Calculated properties

- m-hafnium oxide, H<sub>i</sub>-W<sub>Hf</sub> complex, charge +1, spin 1, about C1 symmetry, nucleus: Hf with 7 O at 2.04 to 2.25 Å, 3.36 Å from the atom with the most spin, the lower in isotropic coupling's size of 2 such: HSE06 net spin within the atom's Voronoi cell 0.003 electrons, integrated d spin density inside the atomic PAW sphere 0.002 electrons